Computed values

With r2SCAN meta-GGA, we obtain for alpha-strontium metasilicate (C2/c) a lowest optical phonon at the zone centre (negative if imaginary) of 89.43 cm⁻¹.
With SevenNet-l3i5 (machine-learned potential), we obtain for CuSr (R-3m) (under uniaxial strain of -3% in the [0001] direction, other dimensions fixed) a lowest optical phonon at the zone centre (negative if imaginary) of 72.86 cm⁻¹.
Calculations on Sr3BrCl5 (Amm2) (constrained to the Ba3BrCl5 lattice) with GGA-PBEsol yield a lowest optical phonon at the zone centre (negative if imaginary) of 26.65 cm⁻¹, a mean electronic relative permittivity of 3.162 and a long-wavelength refractive index (mean over directions) of 1.778.
With PET-OMAD-S (machine-learned potential), we obtain for Ag3LiI4 (I-42m) a lowest optical phonon at the zone centre (negative if imaginary) of 25.77 cm⁻¹.
With GGA-PBEsol, we obtain for ordered Sc0.5In0.5N (P4mm) a lowest optical phonon at the zone centre (negative if imaginary) of 83.68 cm⁻¹, a mean lattice thermal conductivity at 300 K of 11.44 W/(m K), a lattice thermal conductivity across the c axis at 300 K of 13.12 W/(m K), a lattice thermal conductivity along the c axis at 300 K of 8.091 W/(m K) and a mean lattice thermal conductivity at 300 K with a single isotope of each element of 11.45 W/(m K).
With GGA-PBEsol, we obtain for ordered Cd0.375Zn0.625O (P3m1) a lowest optical phonon at the zone centre (negative if imaginary) of 23.69 cm⁻¹, a mean lattice thermal conductivity at 300 K of 8.677 W/(m K), a lattice thermal conductivity across the c axis at 300 K of 10.87 W/(m K), a lattice thermal conductivity along the c axis at 300 K of 4.286 W/(m K) and a mean lattice thermal conductivity at 300 K with a single isotope of each element of 9.082 W/(m K).
Calculations on La2CaGeO (P4/mmm) with GGA-PBEsol yield a lowest optical phonon at the zone centre (negative if imaginary) of 82.30 cm⁻¹.
Calculations on RhZr2Mg (P4mm) (under an applied pressure of 1.5 GPa) with GGA-PBEsol yield a lowest optical phonon at the zone centre (negative if imaginary) of 130.5 cm⁻¹.
Calculations on Sn3Ba2O8 (C2/m) (-1.5% (001) biaxial strain) with SevenNet-l3i5 (machine-learned potential) yield a lowest optical phonon at the zone centre (negative if imaginary) of 89.64 cm⁻¹.
With r2SCAN meta-GGA, we obtain for InScSe2 (P63/mmc) a lowest optical phonon at the zone centre (negative if imaginary) of 35.40 cm⁻¹.
With SevenNet-l3i5 (machine-learned potential), we obtain for AlTi6Sb2 (P-62m) (remark: doubtful: it relaxed to a cell whose proportions differ from the given one's by over 8%) a lowest optical phonon at the zone centre (negative if imaginary) of 73.16 cm⁻¹.
With DFT-LDA, we obtain for Ca3GeS4 (Pmm2) a lowest optical phonon at the zone centre (negative if imaginary) of 53.99 cm⁻¹.